{"formula": "amorphous In-Ga oxide (In:Ga = 3:1)", "case": "O atom (neighbours In at 2.07 Å (which has 6 O), In at 2.15 Å (6 O), In at 2.26 Å (6 O)), defect-free, quenched sample 2, 1 eV broadening, energy scale calibrated to ZnO's measured peak", "xc": "r2SCAN with half a core hole", "remark": "such values missed their lab check; a learned potential made the glass", "onset of the O K-edge absorption (where the cross-section reaches 0.25 Mb) [eV]": 530.93, "centroid of the O K-edge absorption (over 528 to 548 eV) [eV]": 538.12, "peak energy of the O K-edge absorption (1st of 3 peaks) [eV]": 533.0, "peak energy of the O K-edge absorption (2nd of 3 peaks) [eV]": 538.6, "peak energy of the O K-edge absorption (3rd of 3 peaks) [eV]": 544.1}
{"formula": "a-InGaZnO (In:Ga:Zn = 5:1:6)", "case": "O atom (neighbours Ga at 1.86 Å (which has 4 O), Zn at 1.99 Å (4 O), Zn at 1.99 Å (4 O), In at 2.24 Å (6 O)), melt-quench model no. 3, without defects, 1 eV smearing, energy calibration from the experimental ZnO peak position", "xc": "LAK with a full core hole on r2SCAN geometries", "remark": "such values missed their lab check; a learned potential made the glass", "onset of the O K-edge absorption (where the cross-section reaches 0.25 Mb) [eV]": 532.08, "centroid of the O K-edge absorption (over 528 to 548 eV) [eV]": 538.79, "peak energy of the O K-edge absorption (1st of 3 peaks) [eV]": 533.6, "peak energy of the O K-edge absorption (2nd of 3 peaks) [eV]": 537.3, "peak energy of the O K-edge absorption (3rd of 3 peaks) [eV]": 544.1}
{"formula": "a-InGaZnO (In:Ga:Zn = 1:3:6)", "case": "O atom (neighbours Ga at 1.83 Å (which has 4 O), Zn at 1.96 Å (4 O), In at 2.24 Å (6 O)), defect-free cell from quench 4, reconstructed into a lower-energy geometry, 1 eV spectral smearing, energy scale anchored to the experimental peak of ZnO", "xc": "r2SCAN with half a core hole", "remark": "such values missed their lab check; a learned potential made the glass", "onset of the O K-edge absorption (where the cross-section reaches 0.25 Mb) [eV]": 531.62, "centroid of the O K-edge absorption (over 528 to 548 eV) [eV]": 538.74, "peak energy of the O K-edge absorption (1st of 4 peaks) [eV]": 533.3, "peak energy of the O K-edge absorption (2nd of 4 peaks) [eV]": 534.4, "peak energy of the O K-edge absorption (3rd of 4 peaks) [eV]": 539.1, "peak energy of the O K-edge absorption (4th of 4 peaks) [eV]": 546.8}
{"formula": "amorphous InGaZnO4 of low density (5.53 g/cm³)", "case": "O atom (of a hydroxyl; neighbours Ga at 1.98 Å (which has 5 O), Zn at 2.04 Å (5 O), Ga at 2.26 Å (5 O); H at 0.967 Å; 0.97 Å from the defect) at interstitial H (charge +1; as a hydroxyl; nearest metals Zn at 2.4 Å, Ga at 2.6 Å, Ga at 2.6 Å, In at 3.1 Å and Zn at 3.2 Å), 1 eV broadening, energy scale calibrated to ZnO's measured peak", "xc": "LAK with a full core hole on r2SCAN geometries", "remark": "such values missed their lab check; a learned potential made the glass", "onset of the O K-edge absorption (where the cross-section reaches 0.25 Mb) [eV]": 533.20, "centroid of the O K-edge absorption (over 528 to 548 eV) [eV]": 539.37, "peak energy of the O K-edge absorption (1st of 3 peaks) [eV]": 537.0, "peak energy of the O K-edge absorption (2nd of 3 peaks) [eV]": 540.4, "peak energy of the O K-edge absorption (3rd of 3 peaks) [eV]": 545.6}
{"formula": "a-InGaZnO (In:Ga:Zn = 1:3:2)", "case": "O atom (neighbours Ga at 1.84 Å (which has 4 O), Ga at 1.86 Å (4 O), In at 2.16 Å (6 O)), melt-quench model no. 4, without defects, 1 eV smearing, energy calibration from the experimental ZnO peak position", "xc": "r2SCAN with a full core hole", "remark": "such values missed their lab check; a learned potential made the glass", "onset of the O K-edge absorption (where the cross-section reaches 0.25 Mb) [eV]": 532.21, "centroid of the O K-edge absorption (over 528 to 548 eV) [eV]": 539.04, "peak energy of the O K-edge absorption (1st of 4 peaks) [eV]": 533.9, "peak energy of the O K-edge absorption (2nd of 4 peaks) [eV]": 538.8, "peak energy of the O K-edge absorption (3rd of 4 peaks) [eV]": 542.1, "peak energy of the O K-edge absorption (4th of 4 peaks) [eV]": 547.0}
{"formula": "a-InGaZnO (In:Ga:Zn = 5:1:3)", "case": "O atom (neighbours Zn at 1.89 Å (which has 4 O), Zn at 1.98 Å (4 O), In at 2.08 Å (6 O), In at 2.32 Å (6 O)), melt-quench model no. 3, without defects, 1 eV smearing, energy calibration from the experimental ZnO peak position", "xc": "r2SCAN with a full core hole", "remark": "such values missed their lab check; a learned potential made the glass", "onset of the O K-edge absorption (where the cross-section reaches 0.25 Mb) [eV]": 531.72, "centroid of the O K-edge absorption (over 528 to 548 eV) [eV]": 538.78, "peak energy of the O K-edge absorption (1st of 3 peaks) [eV]": 533.8, "peak energy of the O K-edge absorption (2nd of 3 peaks) [eV]": 536.0, "peak energy of the O K-edge absorption (3rd of 3 peaks) [eV]": 539.8}
{"formula": "amorphous indium zinc oxide with an atomic In:Zn ratio of 1:3", "case": "O atom (neighbours Zn at 1.84 Å (which has 3 O), Zn at 1.92 Å (4 O), Zn at 2.01 Å (4 O), Zn at 2.12 Å (5 O); 2.83 Å from the defect) at an O vacancy (charge +2; the missing O was bonded to 2 In and 1 Zn; nearest metals In at 2.3 Å, Zn at 2.3 Å, In at 2.7 Å, Zn at 2.8 Å and Zn at 2.9 Å), broadened by 1 eV, energy scale aligned to the experimental peak of ZnO", "xc": "LAK with a full core hole on r2SCAN geometries", "remark": "such values missed their lab check; a learned potential made the glass", "onset of the O K-edge absorption (where the cross-section reaches 0.25 Mb) [eV]": 531.49, "centroid of the O K-edge absorption (over 528 to 548 eV) [eV]": 538.57, "peak energy of the O K-edge absorption (1st of 4 peaks) [eV]": 534.6, "peak energy of the O K-edge absorption (2nd of 4 peaks) [eV]": 537.0, "peak energy of the O K-edge absorption (3rd of 4 peaks) [eV]": 538.7, "peak energy of the O K-edge absorption (4th of 4 peaks) [eV]": 541.8}
{"formula": "amorphous In-Ga-Zn oxide (In:Ga:Zn = 4:1:1)", "case": "O atom (neighbours In at 2.06 Å (which has 5 O), In at 2.12 Å (5 O), In at 2.14 Å (5 O); 2.24 Å from the defect) at an O vacancy (charge +2; the missing O was bonded to 4 In; nearest metals In at 2.3 Å, In at 2.3 Å, In at 2.5 Å, In at 2.6 Å and Ga at 3.7 Å), 1 eV broadening, energy scale calibrated to ZnO's measured peak", "xc": "r2SCAN with half a core hole", "remark": "such values missed their lab check; a learned potential made the glass", "onset of the O K-edge absorption (where the cross-section reaches 0.25 Mb) [eV]": 530.92, "centroid of the O K-edge absorption (over 528 to 548 eV) [eV]": 538.37, "peak energy of the O K-edge absorption (1st of 3 peaks) [eV]": 532.7, "peak energy of the O K-edge absorption (2nd of 3 peaks) [eV]": 536.1, "peak energy of the O K-edge absorption (3rd of 3 peaks) [eV]": 541.1}
{"formula": "a-InGaZnO (In:Ga:Zn = 2:1:1)", "case": "O atom (of a hydroxyl; neighbours In at 2.16 Å (which has 5 O), In at 2.22 Å (6 O); H at 0.980 Å; 0.98 Å from the defect) at interstitial H (charge +1; as a hydroxyl; nearest metals Zn at 2.5 Å, In at 2.6 Å, In at 2.7 Å, In at 2.9 Å and In at 3.2 Å), broadened by 1 eV, energy scale aligned to the experimental peak of ZnO", "xc": "r2SCAN with a full core hole", "remark": "such values missed their lab check; a learned potential made the glass", "onset of the O K-edge absorption (where the cross-section reaches 0.25 Mb) [eV]": 533.15, "centroid of the O K-edge absorption (over 528 to 548 eV) [eV]": 538.96, "peak energy of the O K-edge absorption (1st of 3 peaks) [eV]": 535.7, "peak energy of the O K-edge absorption (2nd of 3 peaks) [eV]": 541.2, "peak energy of the O K-edge absorption (3rd of 3 peaks) [eV]": 545.7}
{"formula": "amorphous In-Ga-Zn oxide (In:Ga:Zn = 2:2:1)", "case": "O atom (neighbours Zn at 1.89 Å (which has 4 O), In at 2.05 Å (6 O), In at 2.12 Å (6 O)), defect-free, quenched sample 3, 1 eV broadening, energy scale calibrated to ZnO's measured peak", "xc": "r2SCAN with a full core hole", "remark": "such values missed their lab check; a learned potential made the glass", "onset of the O K-edge absorption (where the cross-section reaches 0.25 Mb) [eV]": 531.54, "centroid of the O K-edge absorption (over 528 to 548 eV) [eV]": 538.63, "peak energy of the O K-edge absorption (1st of 3 peaks) [eV]": 533.1, "peak energy of the O K-edge absorption (2nd of 3 peaks) [eV]": 539.4, "peak energy of the O K-edge absorption (3rd of 3 peaks) [eV]": 543.2}
{"formula": "amorphous indium zinc oxide with an atomic In:Zn ratio of 1:1", "case": "O atom (of a hydroxyl; neighbours In at 2.12 Å (which has 5 O), In at 2.16 Å (5 O), Zn at 2.46 Å (5 O); H at 1.040 Å; 1.04 Å from the defect) at interstitial H (charge +1; as a hydroxyl; nearest metals Zn at 2.4 Å, In at 2.5 Å, Zn at 2.6 Å, In at 2.7 Å and Zn at 2.7 Å), broadened by 1 eV, energy scale aligned to the experimental peak of ZnO", "xc": "r2SCAN with a full core hole", "remark": "such values missed their lab check; a learned potential made the glass; includes a lasting rearrangement of the glass", "onset of the O K-edge absorption (where the cross-section reaches 0.25 Mb) [eV]": 532.30, "centroid of the O K-edge absorption (over 528 to 548 eV) [eV]": 539.59, "peak energy of the O K-edge absorption (1st of 4 peaks) [eV]": 533.4, "peak energy of the O K-edge absorption (2nd of 4 peaks) [eV]": 537.5, "peak energy of the O K-edge absorption (3rd of 4 peaks) [eV]": 540.2, "peak energy of the O K-edge absorption (4th of 4 peaks) [eV]": 546.2}
{"formula": "a-InGaZnO (In:Ga:Zn = 3:1:1)", "case": "O atom (neighbours In at 2.05 Å (which has 6 O), In at 2.07 Å (5 O), In at 2.09 Å (6 O)), melt-quench model no. 2, without defects, 1 eV smearing, energy calibration from the experimental ZnO peak position", "xc": "r2SCAN with half a core hole", "remark": "such values missed their lab check; a learned potential made the glass", "onset of the O K-edge absorption (where the cross-section reaches 0.25 Mb) [eV]": 531.27, "centroid of the O K-edge absorption (over 528 to 548 eV) [eV]": 538.75, "peak energy of the O K-edge absorption (1st of 4 peaks) [eV]": 533.0, "peak energy of the O K-edge absorption (2nd of 4 peaks) [eV]": 535.3, "peak energy of the O K-edge absorption (3rd of 4 peaks) [eV]": 538.0, "peak energy of the O K-edge absorption (4th of 4 peaks) [eV]": 547.2}
{"formula": "a-InGaZnO (In:Ga:Zn = 10:1:1)", "case": "O atom (neighbours Zn at 1.99 Å (which has 4 O), In at 2.17 Å (5 O), In at 2.28 Å (6 O), In at 2.38 Å (6 O); 2.6 Å from the defect) at an O vacancy (charge +2; the missing O was bonded to 3 In; nearest metals In at 2.4 Å, In at 2.6 Å, In at 2.9 Å, In at 2.9 Å and Zn at 3.2 Å), broadened by 1 eV, energy scale aligned to the experimental peak of ZnO", "xc": "r2SCAN with half a core hole", "remark": "such values missed their lab check; a learned potential made the glass", "onset of the O K-edge absorption (where the cross-section reaches 0.25 Mb) [eV]": 530.95, "centroid of the O K-edge absorption (over 528 to 548 eV) [eV]": 537.77, "peak energy of the O K-edge absorption (1st of 2 peaks) [eV]": 532.9, "peak energy of the O K-edge absorption (2nd of 2 peaks) [eV]": 539.0}
{"formula": "a-Ga₂O₃", "case": "hydroxyl's O at interstitial H (charge +1)", "xc": "r2SCAN with half a core hole", "remark": "such values missed their lab check; a learned potential made the glass; some sites include a lasting rearrangement of the glass", "onset of the O K-edge absorption (where the cross-section reaches 0.25 Mb, with 1 eV broadening, calibrated to ZnO's measured peak, mean over 16 sites) [eV]": 534.45, "onset of the O K-edge absorption (where the cross-section reaches 0.25 Mb, with 1 eV broadening, calibrated to ZnO's measured peak, lowest of 16 sites) [eV]": 533.83, "onset of the O K-edge absorption (where the cross-section reaches 0.25 Mb, with 1 eV broadening, calibrated to ZnO's measured peak, highest of 16 sites) [eV]": 535.01, "scatter (1σ) of the onset of the O K-edge absorption (over 16 sites) [eV]": 0.37, "centroid of the O K-edge absorption (over 528 to 548 eV, with 1 eV broadening, calibrated to ZnO's measured peak, mean over 16 sites) [eV]": 540.52, "centroid of the O K-edge absorption (over 528 to 548 eV, with 1 eV broadening, calibrated to ZnO's measured peak, lowest of 16 sites) [eV]": 540.06}
{"formula": "a-InGaZnO (In:Ga:Zn = 1:2:1)", "case": "O atom (neighbours Ga at 1.86 Å (which has 4 O), Zn at 1.99 Å (4 O), In at 2.24 Å (5 O)), melt-quench model no. 3, without defects, 1 eV smearing, energy calibration from the experimental ZnO peak position", "xc": "r2SCAN with half a core hole", "remark": "such values missed their lab check; a learned potential made the glass", "onset of the O K-edge absorption (where the cross-section reaches 0.25 Mb) [eV]": 531.92, "centroid of the O K-edge absorption (over 528 to 548 eV) [eV]": 538.36, "peak energy of the O K-edge absorption (1st of 3 peaks) [eV]": 534.5, "peak energy of the O K-edge absorption (2nd of 3 peaks) [eV]": 538.5, "peak energy of the O K-edge absorption (3rd of 3 peaks) [eV]": 545.1}
{"formula": "a-In₂O₃", "case": "O atom (of a hydroxyl; neighbours In at 2.23 Å (which has 6 O), In at 2.32 Å (6 O), In at 2.33 Å (6 O); H at 0.970 Å; 0.97 Å from the defect) at interstitial H (charge +1; as a hydroxyl; nearest metals In at 2.5 Å, In at 2.6 Å, In at 2.7 Å, In at 2.8 Å and In at 3.0 Å), broadened by 1 eV, energy scale aligned to the experimental peak of ZnO", "xc": "r2SCAN with a full core hole", "remark": "such values missed their lab check; a learned potential made the glass", "onset of the O K-edge absorption (where the cross-section reaches 0.25 Mb) [eV]": 533.37, "centroid of the O K-edge absorption (over 528 to 548 eV) [eV]": 538.92, "peak energy of the O K-edge absorption (1st of 3 peaks) [eV]": 535.4, "peak energy of the O K-edge absorption (2nd of 3 peaks) [eV]": 540.3, "peak energy of the O K-edge absorption (3rd of 3 peaks) [eV]": 544.9}
{"formula": "a-InGaZnO (In:Ga:Zn = 4:2:3)", "case": "O atom (of a hydroxyl; neighbours In at 2.23 Å (which has 5 O), In at 2.26 Å (6 O), In at 2.31 Å (5 O); H at 0.995 Å; 1.0 Å from the defect) at interstitial H (charge +1; as a hydroxyl; nearest metals In at 2.6 Å, In at 2.6 Å, In at 2.7 Å, Ga at 2.8 Å and In at 3.0 Å), broadened by 1 eV, energy scale aligned to the experimental peak of ZnO", "xc": "r2SCAN with a full core hole", "remark": "such values missed their lab check; a learned potential made the glass", "onset of the O K-edge absorption (where the cross-section reaches 0.25 Mb) [eV]": 533.09, "centroid of the O K-edge absorption (over 528 to 548 eV) [eV]": 539.30, "peak energy of the O K-edge absorption (1st of 3 peaks) [eV]": 534.3, "peak energy of the O K-edge absorption (2nd of 3 peaks) [eV]": 537.5, "peak energy of the O K-edge absorption (3rd of 3 peaks) [eV]": 545.3}
{"formula": "amorphous indium gallium oxide with an atomic In:Ga ratio of 1:1", "case": "O atom (neighbours Ga at 1.86 Å (which has 5 O), Ga at 1.88 Å (6 O), In at 2.07 Å (4 O); 3.52 Å from the defect) at an O vacancy (charge 0; the missing O was bonded to 1 In and 3 Ga; nearest metals In at 1.5 Å, Ga at 1.6 Å, Ga at 2.7 Å, Ga at 2.7 Å and Ga at 3.1 Å), broadened by 1 eV, energy scale aligned to the experimental peak of ZnO", "xc": "r2SCAN with a full core hole", "remark": "such values missed their lab check; a learned potential made the glass; includes a lasting rearrangement of the glass", "onset of the O K-edge absorption (where the cross-section reaches 0.25 Mb) [eV]": 532.35, "centroid of the O K-edge absorption (over 528 to 548 eV) [eV]": 539.24, "peak energy of the O K-edge absorption (1st of 4 peaks) [eV]": 534.0, "peak energy of the O K-edge absorption (2nd of 4 peaks) [eV]": 535.2, "peak energy of the O K-edge absorption (3rd of 4 peaks) [eV]": 539.2, "peak energy of the O K-edge absorption (4th of 4 peaks) [eV]": 541.7}
{"formula": "a-InGaZnO (In:Ga:Zn = 1:1:2)", "case": "O atom (neighbours Ga at 1.82 Å (which has 4 O), Zn at 1.93 Å (4 O), In at 2.29 Å (6 O)), melt-quench model no. 4, without defects, 1 eV smearing, energy calibration from the experimental ZnO peak position", "xc": "r2SCAN with a full core hole", "remark": "such values missed their lab check; a learned potential made the glass", "onset of the O K-edge absorption (where the cross-section reaches 0.25 Mb) [eV]": 531.73, "centroid of the O K-edge absorption (over 528 to 548 eV) [eV]": 538.27, "peak energy of the O K-edge absorption (1st of 2 peaks) [eV]": 533.9, "peak energy of the O K-edge absorption (2nd of 2 peaks) [eV]": 545.6}
{"formula": "amorphous In-Ga-Zn oxide (In:Ga:Zn = 1:1:4)", "case": "O atom (neighbours Zn at 1.93 Å (which has 4 O), Zn at 1.95 Å (4 O), Zn at 1.99 Å (4 O), Zn at 2.03 Å (3 O); 2.96 Å from the defect) at an O vacancy (charge 0; the missing O was bonded to 1 In, 1 Ga and 1 Zn; nearest metals In at 1.1 Å, Zn at 1.8 Å, Ga at 2.9 Å, Zn at 3.1 Å and Zn at 3.3 Å), 1 eV broadening, energy scale calibrated to ZnO's measured peak", "xc": "LAK with a full core hole on r2SCAN geometries", "remark": "such values missed their lab check; a learned potential made the glass", "onset of the O K-edge absorption (where the cross-section reaches 0.25 Mb) [eV]": 531.83, "centroid of the O K-edge absorption (over 528 to 548 eV) [eV]": 538.46, "peak energy of the O K-edge absorption (1st of 2 peaks) [eV]": 535.4, "peak energy of the O K-edge absorption (2nd of 2 peaks) [eV]": 546.1}
{"formula": "amorphous In-Ga-Zn oxide (In:Ga:Zn = 3:1:2)", "case": "O atom (neighbours In at 2.08 Å (which has 6 O), In at 2.08 Å (5 O), In at 2.21 Å (6 O)), defect-free, quenched sample 3, rearranged to a lower form, 1 eV broadening, energy scale calibrated to ZnO's measured peak", "xc": "LAK with a full core hole on r2SCAN geometries", "remark": "such values missed their lab check; a learned potential made the glass", "onset of the O K-edge absorption (where the cross-section reaches 0.25 Mb) [eV]": 531.01, "centroid of the O K-edge absorption (over 528 to 548 eV) [eV]": 538.26, "peak energy of the O K-edge absorption (1st of 4 peaks) [eV]": 532.9, "peak energy of the O K-edge absorption (2nd of 4 peaks) [eV]": 535.2, "peak energy of the O K-edge absorption (3rd of 4 peaks) [eV]": 538.4, "peak energy of the O K-edge absorption (4th of 4 peaks) [eV]": 542.5}
{"formula": "a-InGaZnO (In:Ga:Zn = 2:1:2)", "case": "O atom (neighbours Ga at 1.92 Å (which has 5 O), Ga at 2.05 Å (5 O), In at 2.40 Å (7 O), In at 2.44 Å (6 O)), melt-quench model no. 1, without defects, 1 eV smearing, energy calibration from the experimental ZnO peak position", "xc": "r2SCAN with a full core hole", "remark": "such values missed their lab check; a learned potential made the glass", "onset of the O K-edge absorption (where the cross-section reaches 0.25 Mb) [eV]": 531.96, "centroid of the O K-edge absorption (over 528 to 548 eV) [eV]": 538.36, "peak energy of the O K-edge absorption (1st of 2 peaks) [eV]": 533.7, "peak energy of the O K-edge absorption (2nd of 2 peaks) [eV]": 538.3}